clean (111) surface of platinum, one impact of a neutral 4 eV Xe atom, 45° off normal, 0 K slab, initial line of flight 0.94 and 1.90 Å from two outermost-layer Pt atoms; r²SCAN molecular dynamics (remark: not checked against measurements; the total energy wasn't well conserved; the error in the total energy is over a tenth of the energy lost; one trajectory, not a mean); exit energy of the reflected Xe: 2.49 eV; kinetic energy of reflected xenon normalised to its impact energy (E/E<sub>0</sub>): 62.2 %